We ran PBEsol ΔSCF on r2SCAN+rVV10 geometries on a Cl atom (bonded to Si of the surface; one of 2 alike) of reacted SiCl4 (split into Cl2Si (on N) and 2 × Cl (on Si)) on bare (10-10) β-Si3N4 (coverage 0.76 per nm²) (remark: not checked against measurements; other products may be lower) and found that its core-level Cl 2p3/2 binding-energy shift (relative to Cl bonded to Si in gaseous SiCl4) is -1.44 eV.